Calculated properties

formula & space group & case & functional & remark & result \\
\hline
AgAlTe2 & I-42d & - & LDA & - & mh* (harmonic average over directions) 0.208 m_0 \\
GaAlS3 (gallium aluminum sulfide) & Cm, monoclinic & - & LDA & - & mh* (harmonic average over directions) 0.944 m_0 \\
Ga2PAs & P3m1, trigonal & - & PBEsol & - & mh* (harmonic average over directions) 0.149 m_0 \\
Ta2O5 (tantala) & Cmmm, orthorhombic & +3% [100] uniaxial strain, lateral dimensions fixed & PW91 & - & mh* (harmonic average over directions) 2.286 m_0 \\
SnSi3O8 & C2/m, monoclinic & biaxially strained by +1% in the (100) plane, cell otherwise fixed & GLLB-SC & - & mh* (harmonic average over directions) 1.598 m_0 \\
RbAsF6 (rubidium hexafluoroarsenate) & R-3, rhombohedral & - & PBE+D3 & doubtful: this method may have relaxed the cell to another structure than the given one & mh* (harmonic average over directions) 4.243 m_0 \\
anti-CdCl2-type caesium oxide & - & at 2 gigapascals & PBEsol & - & mh* (harmonic average over directions) 1.340 m_0 \\
SnSi2Ge3 & C2221 & - & GLLB-SC & - & mh* (harmonic average over directions) 0.117 m_0 \\
GaLuO3 (gallium lutetium oxide) & R-3, rhombohedral & - & PBE & doubtful & mh* (harmonic average over directions) 1.725 m_0 \\
chalcopyrite-type LiPN2 & - & - & PBE & - & mh* (harmonic average over directions) 1.266 m_0 \\
Li2TaNbO6 (lithium tantalum niobium oxide) & P4/m, tetragonal & - & PBE & doubtful & mh* (harmonic average over directions) 1.796 m_0 \\
Ba2BiTaO6 & R-3 & - & PBE & doubtful & mh* (harmonic average over directions) 0.420 m_0 \\
Cs2NaScF6 (cesium sodium scandium fluoride) & Fm-3m, cubic & - & LDA & doubtful & mh* (harmonic average over directions) 2.809 m_0 \\
SnGeSe2 & Pmn21 & +1.6% biaxial strain in the (010) plane, other dimensions held & rev-vdW-DF2 & - & mh* (harmonic average over directions) 0.261 m_0; elastic strain energy 3.226 meV/atom; average of the two in-plane principal stresses (tension taken as positive) 1.317 GPa \\
Sn9Si3O16 & C222, orthorhombic & (001) biaxial strain, ε = -3% & r²SCAN+rVV10 & - & mh* (harmonic average over directions) 1.290 m_0 \\
Cd4SSe2Te & Pm, monoclinic & - & r2SCAN & - & mh* (harmonic average over directions) 0.271 m_0 \\
CsRbSiBrI5 & Imm2, orthorhombic & (001) biaxial strain, ε = +2.4% & r2SCAN & doubtful & mh* (harmonic average over directions) 0.936 m_0 \\
ScLaBiFeO6 & R3 & +0.8% biaxial strain in the (0001) plane & PBEsol & doubtful & mh* (harmonic average over directions) 5.545 m_0 \\
SrScGeH & P3m1 & on the lattice of SrAlGeH & PBEsol & doubtful & mh* (harmonic average over directions) 1.587 m_0 \\
YCl3 (yttrium(III) chloride) & - & two-dimensional structure & PBEsol & - & mh* (harmonic average over directions) 1.431 m_0 \\
β-sodium disulfide & - & (11-20) biaxial strain, ε = +1.5% & PBE & doubtful & mh* (harmonic average over directions) 0.950 m_0 \\
Sr2AlTaO6 (strontium aluminum tantalate) & P4/mmm, tetragonal & applied [001]–[100] shear of +1.2% & PBE & doubtful & mh* (harmonic average over directions) 1.264 m_0 \\
BaCd2P2 (barium cadmium phosphide) & P-3m1, trigonal & (11-20) biaxial strain, ε = +1% & WC & - & mh* (harmonic average over directions) 0.117 m_0 \\
Li5HfP3 (lithium hafnium phosphide) & C2/c, monoclinic & - & PBE & doubtful & mh* (harmonic average over directions) 0.860 m_0 \\
K6HgTe4 (potassium mercury telluride) & P63mc, hexagonal & - & r²SCAN+D3(BJ) & - & mh* (harmonic average over directions) 0.869 m_0 \\
cubic BZO & Pm-3m, cubic & under uniaxial strain of +0.75% in the [001] direction & r2SCAN & doubtful & mh* (harmonic average over directions) 1.273 m_0 \\
PbTiO2Se & P4mm, tetragonal & - & RPBE & doubtful & mh* (harmonic average over directions) 0.680 m_0 \\
Ge4SSe3 & Pm & - & GLLB-SC & - & mh* (harmonic average over directions) 0.607 m_0 \\
SrCaZr2O6 (strontium calcium zirconium oxide) & Imm2, orthorhombic & - & r²SCAN+rVV10 & doubtful & mh* (harmonic average over directions) 2.178 m_0 \\
alpha-silicon nitride & - & (0001) biaxial strain, ε = -0.75% & PBE & doubtful & mh* (harmonic average over directions) 1.462 m_0 \\
RbLiNb2O6 (rubidium lithium niobium oxide) & R3, rhombohedral & - & PBE & - & mh* (harmonic average over directions) 3.114 m_0 \\
NaLiAl2O4 & Pc & +2% biaxial strain in the (100) plane & WC & - & mh* (harmonic average over directions) 2.646 m_0 \\